DFT results

We ran HSE06 on RaNiC$_2$ in P4/nmm, no. 129 and found that its calculated band gap is 1.0 eV.

We ran r2SCANh on K$_8$Ba$_3$CdIr$_4$O$_{16}$ in C2, no. 5 and found that its calculated band gap is 1.7 eV.

When tetragonal sodium tetrathioantimonate in P-42$_1$c, no. 114 is calculated with HSE06, the calculated band gap is 3.1 eV.

When double perovskite Cs$_2$NaScF$_6$ is calculated with DD-r2SCANH with spin-orbit coupling, the calculated band gap is 12.7 eV.

We ran r2SCAN+U on Ruddlesden-Popper Sr$_3$Fe$_2$O$_6$ and found that its calculated band gap is 2.3 eV.

When Ca3Mg2As3 in P63/mcm is calculated with HSE06, the calculated band gap is 0.0 eV.

We ran GW (G0W0 from r2SCAN) on Rb$_6$In$_2$NHS$_5$ in P1, no. 1 (start: r²SCAN) and found that its calculated band gap is 3.7 eV.

We ran HSE06 on Mg$_2$GeTe$_4$ in Pnma, no. 62 and found that its calculated band gap is 1.1 eV.

When Sr$_6$Mn$_2$TiGe$_3$O$_{18}$ in P4mm, no. 99 is calculated with HSE06, the calculated band gap is 1.8 eV.

When K2W6Se3S3 in P-3 is calculated with HSE06, the calculated band gap is 0.2 eV.

We ran HSE06 on BaTb2O4 in Pnma (remark: 4f levels left out) and found that its calculated band gap is 4.7 eV.

We ran HSE06 on Gd$_{16}$Si$_7$O$_{36}$(AsO$_4$) in P1, no. 1 and found that its calculated band gap is 2.3 eV.

When BaCdSiSe$_4$ in Fdd2, no. 43 is calculated with HSE06, the calculated band gap is 3.4 eV.

We ran HSE06 on Bi$_{14}$O$_{20}$(SO$_4$) in Cm, no. 8 and found that its calculated band gap is 4.0 eV.

We ran HSE06 on Pt$_2$InS$_3$ in P-3m1, no. 164 and found that its calculated band gap is 0.2 eV.

When Ca$_2$Zr$_3$O$_8$ in P-1, no. 2 is calculated with HSE06, the calculated band gap is 5.5 eV.

When Li$_4$SrSi$_2$S$_2$ in P-3m1, no. 164 is calculated with r2SCAN, the calculated band gap is 1.0 eV.

We ran HSE06 on Ni$_6$Fe$_2$O$_9$ in R-3, no. 148 and found that its calculated band gap is 3.2 eV.

When LiGdHg$_4$Cd$_6$Te$_6$Se$_6$ in P1, no. 1 is calculated with r2SCAN+rVV10, the calculated band gap is 0.5 eV.

When Ba2SrB2N4 in Fd-3m is calculated with HSE06, the calculated band gap is 3.1 eV.

We ran HSE06 on Sr$_3$W$_2$O$_9$ in C2/c, no. 15 and found that its calculated band gap is 4.3 eV.

We ran r2SCAN+U on IrMoO$_4$ in P2/c, no. 13 and found that its calculated band gap is 0.0 eV.

When Fe$_4$GeBAs in P4/mbm, no. 127 is calculated with r2SCAN, the calculated band gap is 0.0 eV.

We ran HSEsol on Cu$_{16}$Be$_7$SnGe$_8$Te$_{32}$ in P-4, no. 81 and found that its calculated band gap is 0.0 eV.